DFT results

r²SCAN + a Boltzmann size-effect model gives tetragonal WSi₂ [I4/mmm, no. 139] ((110) top surface, current along [1-11], single crystal with fully diffuse surfaces) (remark: not checked against measurements; its bulk resistivity comes from a calculation that missed its lab check) an electrical resistivity as a 5 nm thin film at 295 K of 30.2 μΩ·cm, an electrical resistivity as a 10 nm thin film at 295 K of 21.3 μΩ·cm and an electrical resistivity as a 20 nm thin film at 295 K of 16.0 μΩ·cm.
r²SCAN + a Boltzmann size-effect model predicts that Li [Im-3m, no. 229] ((001) top surface, current in that plane and perpendicular to [100], single crystal with fully diffuse surfaces) has an electrical resistivity as a 5 nm thin film at 295 K of 17.2 μΩ·cm, an electrical resistivity as a 10 nm thin film at 295 K of 13.3 μΩ·cm and an electrical resistivity as a 20 nm thin film at 295 K of 11.5 μΩ·cm.
r²SCAN + spin-orbit coupling + a Boltzmann size-effect model gives LiRuGa₂ [Fm-3m, no. 225] (averaged over orientations, single crystal with fully diffuse surfaces) (remark: not checked against measurements; its bulk resistivity comes from a calculation that missed its lab check) an electrical resistivity as a 5 nm thin film at 295 K of 32.4 μΩ·cm, an electrical resistivity as a 10 nm thin film at 295 K of 27.9 μΩ·cm, an electrical resistivity as a 20 nm thin film at 295 K of 25.7 μΩ·cm and an electrical resistivity as a 50 nm thin film at 295 K of 24.5 μΩ·cm.
r²SCAN + a Boltzmann size-effect model gives AlB2-type TaB₂ [P6/mmm, no. 191] ((0001) top surface, current in that plane and perpendicular to [11-20], single crystal with fully diffuse surfaces) (remark: not checked against measurements; its bulk resistivity comes from a calculation that missed its lab check) an electrical resistivity as a 5 nm thin film at 295 K of 17.5 μΩ·cm, an electrical resistivity as a 10 nm thin film at 295 K of 14.6 μΩ·cm and an electrical resistivity as a 20 nm thin film at 295 K of 13.1 μΩ·cm.
r²SCAN + a Boltzmann size-effect model gives fcc Ir [Fm-3m] ((110) top surface, current along [1-10], single crystal with fully diffuse surfaces) an electrical resistivity as a 5 nm thin film at 295 K of 7.31 μΩ·cm, an electrical resistivity as a 10 nm thin film at 295 K of 6.03 μΩ·cm and an electrical resistivity as a 20 nm thin film at 295 K of 5.32 μΩ·cm.
r²SCAN + a Boltzmann size-effect model predicts that D022 NbPd₃ [I4/mmm, no. 139] ((001) top surface, current in that plane and perpendicular to [100], single crystal with fully diffuse surfaces) (remark: not checked against measurements; its bulk resistivity comes from a calculation that missed its lab check) has an electrical resistivity as a 5 nm thin film at 295 K of 21.7 μΩ·cm, an electrical resistivity as a 10 nm thin film at 295 K of 16.8 μΩ·cm and an electrical resistivity as a 20 nm thin film at 295 K of 14.0 μΩ·cm.
r²SCAN + a Boltzmann size-effect model predicts that Sc₃MgRu₂ [P4/mmm, no. 123] ((101) top surface, current in that plane and perpendicular to [010], single crystal with fully diffuse surfaces) (remark: not checked against measurements; its bulk resistivity comes from a calculation that missed its lab check) has an electrical resistivity as a 5 nm thin film at 295 K of 21.3 μΩ·cm, an electrical resistivity as a 10 nm thin film at 295 K of 15.8 μΩ·cm and an electrical resistivity as a 20 nm thin film at 295 K of 13.0 μΩ·cm.
r²SCAN + a Boltzmann size-effect model gives Mg₂Cu₃Si [P6₃/mmc, no. 194] ((11-20) top surface, current in that plane and perpendicular to [0001], single crystal with fully diffuse surfaces) (remark: not checked against measurements; its bulk resistivity comes from a calculation that missed its lab check) an electrical resistivity as a 5 nm thin film at 295 K of 31.7 μΩ·cm, an electrical resistivity as a 10 nm thin film at 295 K of 21.3 μΩ·cm and an electrical resistivity as a 20 nm thin film at 295 K of 15.5 μΩ·cm.